Calculated properties

Calculations on a sheet of Po3Bi2 [R-3m] (2 layers) with r2SCAN+D3(BJ) yield a calculated bandgap energy of 0.34 eV.

Calculations on a (11-20) slab of Y2CS [P6_3/mmc, no. 194] (slab thickness = 3.7 Å) with HSE06 hybrid DFT yield a calculated bandgap energy of 1.68 eV.

Calculations on a (001) slab of intermetallic LuSn2 [Cmcm, no. 63] (slab thickness = 8.5 Å) with HSE12 yield a calculated bandgap energy of 0.00 eV.

Calculations on the (110) surface of Ta4MoCr [P4/mmm] (6.7 Å film) with HSE06 hybrid DFT yield a calculated bandgap energy of 0.00 eV.

With HISS, we obtain for a (110) slab of palladium zinc oxide Pd3Zn2O8 [C2/m, no. 12] (slab thickness = 10.0 Å) a calculated bandgap energy of 2.44 eV.

With HISS, we obtain for intermetallic Sc4RhAu2Ag [R-3m, no. 166] a calculated bandgap energy of 0.00 eV.

With HSE06 hybrid DFT, we obtain for the (100) surface of RuRh2Pt [I-4m2] (5.7 Å film) a calculated bandgap energy of 0.00 eV.

Calculations on a (110) film of BeSnSb2 (about 11 Å thick (on the ordered crystal's own axes), with As for the outermost Sb) with HISS yield a calculated bandgap energy of 0.57 eV.